Sr2La (space group P4/nmm, tetragonal)
functional: revTPSS
formation energy: 0.07 eV/atom